Computed values

When the (110) face of Cu3Ag2F8 in #12 (10.2 Å thick film) is calculated with hybrid DFT (HSE06), the max. atomic spin moment m_s is 0.836 μB. We ran optB88-vdW on the Hg_Se× defect (next to 3 Hg and 1 Zn) in ZnHg6CdSe8 in #111 (32-atom supercell, referenced to the pure elements) (remark: doubtful: it includes the strain energy of another functional's geometry) and found that its ΔE_f is 1.36 eV. When the (100) face of GaRhLa in #129 (8.6 Å thick film) is calculated with DFT (r2SCAN), the surface energy is 1.03 J/m^2. When the Sn_P defect in Be2GeSiP4 in #82 (substitution level 1/16) is calculated with DFT (PBEsol), the substitutional energy is 2.14 eV.